Computed values

crystal  space group  system  method  remark  result  measured
Ba2AuO2I  R-3m  neutral I-on-Au antisite, 24-atom cell  HSE06  -  theoretical widest gap near the Fermi level 3.417 eV; theoretical gap between filled and empty levels 3.417 eV  -
monoclinic gallium(III) sulfide  -  -  DD-RSH-CAM  -  theoretical widest gap near the Fermi level 3.419 eV; theoretical gap between filled and empty levels 3.419 eV  optical gap 3.44 eV (α, monoclinic)
KMnSbI6  P312  neutral Sb on the I site, 27-atom supercell  HSEsol  doubtful  theoretical widest gap near the Fermi level 1.296 eV; theoretical gap between filled and empty levels 1.296 eV; net spin moment of the cell 13 μB; largest spin moment on one atom 4.508 μB  -
Sc3In3Ga2N8  C2/m  -  HSE06  -  theoretical widest gap near the Fermi level 2.465 eV; theoretical gap between filled and empty levels 2.465 eV  -